Calculated properties

amorphous phase of In-Ga-Zn-O with 2:1:1 cation stoichiometry, O atom (bonded to 2 In and 1 Ga; 1.73 Å from the defect) at interstitial H (charge +1; as a hydroxyl; nearest metals Zn at 2.5 Å, In at 2.5 Å, In at 2.6 Å, Ga at 2.7 Å and In at 3.1 Å); r2SCAN (remark: such values missed their lab check; a learned potential made the glass); C_Q(¹⁷O): 4.44 MHz; electric-field-gradient (EFG) asymmetry η: 0.48
bare Cu(111), ordered monolayer of the phosphonic acid C18H39O3P (R-PO(OH)2 → RPO3H* + ½ H2, R = octadecyl), 3.64 molecules per nm², 1 per cell; BEEF-vdW on rev-vdW-DF2 geometries (remark: this kind of calculation missed its lab check; such changes were mostly too negative); work function shift ΔΦ on coating: -0.80 eV
the reaction Rh(acac)2* + O* → Rh(CH3C(O)CHC(CH2)O)(acac)* + OH* on Rh(211), acac: acetylacetonate; harmonic transition-state theory on rev-vdW-DF2 (remark: this method missed its lab check on barriers; the barrier may be too low, as DFT didn't follow the whole path); log10 of the forward rate constant in s⁻¹ at 200 °C, per site at unit coverages: 0.9; log10 of the forward rate constant in s⁻¹ at 300 °C, per site at unit coverages: 2.8; log10 of the forward rate constant in s⁻¹ at 400 °C, per site at unit coverages: 4.2; common logarithm of the rate constant of the back reaction in s⁻¹ per site, at 300 °C and unit coverages: -1.2
pseudomorphic Co overlayer on Ag(100); PBEsol (remark: the same calculation in r2SCAN+rVV10 missed its lab check on wetting); incremental formation energy per atom of layer 1 vs. unstrained bulk metal (negative values indicate wetting): 1.72 eV; incremental formation energy per atom of layer 2 vs. unstrained bulk metal: -0.34 eV; incremental formation energy per atom of layer 3 vs. unstrained bulk metal: 0.30 eV; change in surface free energy from the first ML at 0 K, with the metal chemical potential set to the bulk metal: 3.36 J/m^2; energy released per atom on forming the first monolayer from free gas-phase atoms (positive if exothermic): 4.10 eV; burial energy per atom of the first monolayer, below the substrate's top layer: -0.62 eV